{"formula": "amorphous InGaZnO4", "case": "O atom (bonded to 1 In and 3 Zn; to 2 In, 1 Ga and 1 Zn without the defect; 1.82 Å from the defect) at interstitial H (charge -1; as a hydroxyl; nearest metals Zn at 2.2 Å, Zn at 2.3 Å, Ga at 2.4 Å, In at 2.7 Å and In at 3.0 Å)", "xc": "r2SCAN", "remark": "not checked against measurements; a learned potential made the glass; it may ionize in a larger cell; metals trap two of the electrons, and in HSE06 such forms are almost never as stable as charge +1; includes a lasting rearrangement of the glass; without the cell's charged background, about 0.2 eV higher per unit of positive charge; with the core hole its sign may differ", "initial-state chemical shift of the O 1s binding energy from its mean in the defect-free film [eV]": 0.10, "defect-induced initial-state shift in the O 1s binding energy of the same atom [eV]": 0.18}
{"formula": "amorphous In2O3", "case": "O atom (bonded to 3 In; 1.78 Å from the defect) at interstitial H (charge -1; as a hydroxyl; nearest metals In at 2.9 Å, In at 2.9 Å, In at 2.9 Å, In at 3.0 Å and In at 3.0 Å)", "xc": "r2SCAN", "remark": "not checked against measurements; a learned potential made the glass; it may ionize in a larger cell; metals trap two of the electrons, and in HSE06 such forms are almost never as stable as charge +1; includes a lasting rearrangement of the glass; without the cell's charged background, about 0.2 eV higher per unit of positive charge; with the core hole its sign may differ", "initial-state chemical shift of the O 1s binding energy from its mean in the defect-free film [eV]": 0.05, "defect-induced initial-state shift in the O 1s binding energy of the same atom [eV]": 0.17}